Q: What does DFT (r2SCAN) give for Sc2AgIn [P4/mmm]?
A: The reflectance at 450 nm is 41 %, the reflectance at 550 nm is 45 %, the reflectance at 633 nm is 47 % and the reflectance at 650 nm is 48 %.

Q: What does DFT (r2SCAN) give for Ni2RhPt3 [P4/mmm]?
A: The cell volume per atom is 13.7 Å3/atom.

Task: estimate the r²SCAN+rVV10 result for Na2Tl2P2Se6 [C2/m].
Answer: average Na Bader charge 0.84 e, average Tl Bader charge 0.55 e, average P Bader charge 0.41 e and average Se Bader charge -0.60 e

Q: What does DFT (r2SCAN) give for Y3Pd2Sn4 [C2/m]?
A: The number of 5p electrons per tin atom in filled states is 2.9 and the normalized first moment of the occupied Sn 5p projected density of states about E_F is -2.86 eV.